La2AgSi in P21/m, neutral La-on-Ag antisite, 32-atom cell, from the pure elements
functional: DFT-LDA
remark: doubtful: it includes the strain energy of another functional's geometry
formation enthalpy: 0.48 eV